DFT results

According to PET-OMAD-S (machine-learned potential), MoC (Cmcm) (at 8 gigapascals) has an atomic volume of 10.5 Å3/atom. According to r2SCAN+D3(BJ), Ga3AlSb4 (Pmm2) has a calculated bandgap of 0.70 eV. According to PBEsol, SrGaAlTe2S2 (Pnc2) has a G_VRH of 14.53 GPa, a Young's modulus E in the Hill approximation of 37.06 GPa, a highest zone-center phonon frequency of the computed cell of 435.9 cm^-1, a mixing energy relative to SrGaAlTe4 and SrGaAlS4 in the P4/nbm structure of 47.12 meV atom⁻¹, a Hill-averaged Poisson ratio of 0.275 and a polycrystalline P-wave velocity of 3.283 km s⁻¹. At the MACE-MPA-0 (machine-learned potential) level, Mg4ZnCdO6 (C2/m) shows an atomic volume of 10.4 Å3/atom. According to r2SCAN, LaPd2Ga (R-3m) has a mass per unit volume of 8.444 g/cm³, a mean nearest-neighbour (NN) spacing of 2.734 Å, a lattice constant a of 4.415 Å, a unit-cell edge length c of 14.73 Å and an average Ga-site bond length (6 nearest neighbors) of 2.622 Å. According to PET-MAD-S 1.6 (machine-learned potential), InAl2PBi2 (P3m1) (remark: metallic, and in good metals electrons carry most of the heat; the lattice part leaves out scattering by electrons, so may be too high) has a frequency of the lowest Γ-point optical mode (negative values denote imaginary frequencies) of 31.98 cm^-1, an average lattice thermal conductivity at room temperature of 5.453 W/(m K), a phonon thermal conductivity perpendicular to the c-axis at room temperature of 5.980 W/(m K), a c-axis κ_lat at room temperature of 4.399 W/(m K) and a lattice thermal conductivity (κxx + κyy + κzz)/3 at room temperature with one isotope per element of 5.454 W/(m K). According to SevenNet-l3i5 (machine-learned potential), Al3Te2Se (C2/m) has an atomic volume of 23.2 Å3/atom. At the EAM (force field) level, PtCu4 (I4/m) shows an atomic volume of 11.7 Å3/atom.